First-principles data

Crystal, Case, Functional, Average net Bader charge of 3 nitrogen atoms at a distance of 3.2 Å from the defect centre [e]
beta-silicon nitride, "As at the N position, q = +2, N site (3 × Si, 1.73 Å)", DFT-r2SCAN, -2.30